Computed values

2H-molybdenum disulfide (space group P6_3/mmc), Nb-on-Mo substitution paired with a vacant S site, 2H polytype, experimental lattice constants, charge state -1 / DFT (r2SCAN) (remark: such values missed their lab check, which had only other elements) / initial-state S 2p core-level binding-energy shift relative to the perfect crystal, averaged over 2 atoms 4.0 Å from the defect center -0.37 eV / initial-state Mo 3d core-level binding-energy shift relative to the perfect crystal, averaged over 2 atoms 4.1 Å from the defect center -0.46 eV